Simulation summary

r2SCAN meta-GGA run on orthorhombic TaW2Sn (Ama2, No. 40) finished: ρ = 16.06 g cm⁻³, average distance from each atom to its closest neighbor = 2.655 Å, lattice parameter along the a axis = 5.168 Å, lattice constant b = 7.311 Å, lattice constant c = 7.304 Å, average bond length from W to its 14 closest atoms = 3.002 Å
r2SCAN+D3(BJ)-ATM+SOC run on triclinic Ga2AsSb (P1, No. 1), Sn at the Ga position (site 4 of 4), 1/16 substitution (remark: doubtful: it includes the strain energy of another functional's geometry) finished: energy of substitution = 1.31 eV
DFT (PBEsol) run on monoclinic Sc3GaN4 (C2/c, No. 15) finished: CBM effective mass = 0.32 mₑ
r2SCAN meta-GGA run on cubic Nb6RhAu (Pm-3, No. 200), neutral Nb-on-Rh antisite, 32-atom host supercell, chemical potentials taken from the elemental phases finished: E_f = 0.94 eV
BEEF-vdW run on orthorhombic Zr3Ti3Au2 (Pmm2, No. 25), neutral Zr-on-Au antisite (site 1 of 2), 32-atom supercell finished: average DOS within approximately ±0.4 eV of the Fermi level = 1.237 states/eV per atom
HSE06 hybrid DFT run on tetragonal BaNiRuGe2 (I-4m2, No. 119), Fe at the Ru position, 1/5 substitution finished: average DOS within approximately ±0.4 eV of the Fermi level = 0.251 states/eV per atom
HSE06 hybrid DFT run on monoclinic V8AlGe2 (C2/m, No. 12), (100) slab, 10.8 Å thick film finished: average DOS within approximately ±0.2 eV of the Fermi level = 0.411 states/eV per atom
optB88-vdW run on monoclinic Ba8Pt2Pd3 (C2/m, No. 12), neutral Pt-on-Pd antisite (site 2 of 2), 26-atom supercell finished: average DOS within approximately ±0.4 eV of the Fermi level = 0.516 states/eV per atom
DFT-LDA run on monoclinic Ti2V3Si4 (P2_1/c, No. 14), (010) slab, 9.6 Å thick film (remark: doubtful: it includes the strain energy of another functional's geometry) finished: surface energy σ = 2.92 J/m²
r2SCAN meta-GGA run on Pd6Ge2S (P31m), neutral Pd vacancy (4-fold site), 27-atom cell finished: mean radial shift ⟨Δr⟩ of the defect's first neighbours (negative if inward) = -0.044 Å, maximum change in position of a host atom = 0.188 Å
r2SCAN meta-GGA run on monoclinic La3Co2Sn7 (P2/m, No. 10), Pt at the Co position, 1/4 substitution finished: average DOS within approximately ±0.4 eV of the Fermi level = 0.559 states/eV per atom
HSE06 hybrid DFT run on triclinic Rb6Zn3PTe5 (P-1, No. 2), dopants on mutually distant sites finished: theoretical largest energy gap near the Fermi level = 1.260 eV, theoretical energy gap between occupied and unoccupied states = 1.020 eV, net magnetic moment of the simulation cell (spin only) = 2 μ_B, maximum spin magnetic moment on a single atom = 0.466 μ_B, E_int of the pair (< 0 for attraction) = 0.019 eV
DFT (PBEsol) run on monoclinic Rh4CoNi5 (C2/m, No. 12) finished: E_f = 0.05 eV/atom
SOGGA run on monoclinic Hf2TiSnTe2S6 (Pm, No. 6) (remark: doubtful: it includes the strain energy of another functional's geometry) finished: E_f = -1.04 eV/atom
DFT (PBEsol) run on TiNbCo4Ag2 (P-4m2), W substituting for Nb, 1 in 4 finished: energy of substitution = 0.91 eV
r2SCAN meta-GGA run on trigonal Ta2NbFe8Ga (P3m1, No. 156), neutral vacant Fe site (site 3 of 4), 36-atom supercell (remark: doubtful: the cells may be in different spin or electronic states, so their differences needn't come from the stated change) finished: average DOS within approximately ±0.4 eV of the Fermi level = 0.863 states/eV per atom, spin polarization ratio near the Fermi energy = -2.08 %, net magnetic moment of the simulation cell (spin only) = 9.931 μ_B, maximum spin magnetic moment on a single atom = 2.532 μ_B